DFT results

reactant complex of the gas-phase reaction HfCp2Cl2 + Si(NH2)4 → Hf(NHSi(NH2)3)Cp2Cl + HCl, singlet; second reactant: a molecular model of an amino group; surface modeled: silicon nitride by ωB97M-V//ωB97X-D3(BJ) (remark: not checked against measurements) -> enthalpy at 298 K relative to the separated reactants -31.9 kJ/mol
bare silicon (001) surface with a 2×1 reconstruction, band of the Ge-C stretch of CH3 bonded to Ge (mixed with the twist of GeH2 bonded to C and Si; 2 modes per cell) at the reacting site after the step GeH3CH3(g) → GeH2CH3* + H* (at the two atoms of one dimer (bare Si and bare Si)), 2.4 nm² cell by PBEsol (remark: the product may have lower forms) -> mean length of the stretching bonds 1.950 Å
TiSi$_{2}$ (titanium disilicide) (space group Cmcm), vacancy-mediated Al diffusion, on Si's site, paired with a vacancy of Si, axes a < c < b by optB86b-vdW on r2SCAN geometries (remark: not checked against measurements) -> solute-vacancy binding energy (positive if they attract) -0.06 eV
polar orthorhombic (Pca21) ZrO$_{2}$ with Y on 3.12% of the cation sites and H on 1.56% of the anion sites, stress-free, one quasi-random Zr31YO63H cell by HSE06 (remark: not checked against measurements) -> Hill bulk modulus 207 GPa, Hill shear modulus 106 GPa